Simulation summary

Formula, Symmetry, Theory, Remark, ΔH_mix relative to Ti₂ZrMoSe₈ (C2/m) and Ti₂ZrMoS₈ (C2/m) [meV/atom]
monoclinic Ti₂ZrMoSe₆S₂, C2, HSE06, doubtful: it includes the strain energy of another functional's geometry, 1.384